First-principles data

InSb2Se (space group Pm); r2SCAN+rVV10; computed band-gap energy: 0.00 eV
Ti3NSe (space group Cmcm); DFT (r2SCAN); distance between the nearest titanium and nitrogen atoms: 2.02 Å; distance between the nearest titanium and selenium atoms: 2.57 Å
MgMnCm2O6 (space group P21/c); r2SCAN+U; ΔE to next VB (same spin): 0.00 eV
Rh3PdAl4 (space group P4/mmm); DFT (r2SCAN); R(450 nm): 39 %; R(550 nm): 48 %; R(633 nm): 54 %; R(650 nm): 55 %